Experimentally, unstrained TiO2 (rutile, P42/mnm) has a band gap of 3.0 eV.
Task: estimate the GW (G₀W₀@PBE) result for rutile titanium(IV) oxide [P4₂/mnm, tetragonal] (-1% equibiaxial strain in (001)).
Answer: calculated energy gap 3.17 eV

Q: What does PET-OMat-S (machine-learned potential) give for W₃Re [Immm, orthorhombic] (-0.8% uniaxial deformation along [010])?
A: The strain energy per atom is 1.163 meV per atom and the uniaxial stress σ (positive in tension) is -2.968 GPa.

Q: What does MACE-MPA-0 (machine-learned potential) give for MgZnO2 [P3m1] (-1.5% uniaxial strain along [11-20])?
A: The V/N is 12.2 A^3/atom.

Task: estimate the revPBE result for Pb₂ZrSnO₆ [P4mm, tetragonal].
Answer: formation enthalpy -1.78 eV per atom

Task: estimate the PBE result for PdMn [P4/mmm, tetragonal] (keeping the NiMn lattice).
Answer: net magnetization 2.11 μB per atom

Task: estimate the PBEsol result for YCu₂InO₄ [C2/m, monoclinic] (keeping the ScCu₂InO₄ lattice).
Answer: mean distance to the closest neighbouring atom 1.879 Å and avg. NN distance at the Y site (6 neighbors) 2.200 Å

Task: estimate the PBE result for MgCdSe₂ [R3m, rhombohedral] (ε_biax = +1% in the (101̄0) plane, all other strains zero) (remark: doubtful).
Answer: total (electronic + ionic) dielectric constant 9.4

Q: What does PET-OMAD-S (machine-learned potential) give for HfSiC2 [P63mc]?
A: The C44 is 28.76 GPa and the Poisson's ratio (Voigt–Reuss–Hill average) is 0.347.